Simulation summary

At the GFN1-xTB (tight binding) level, In3AlN4 [Pm] shows an average volume per atom of 16.0 Å³ per atom.
According to SevenNet-0+D3(BJ) (machine-learned potential), tetragonal ordered Sr0.5Ca0.5TiO3 [#123] has an average volume per atom of 11.8 Å³ per atom.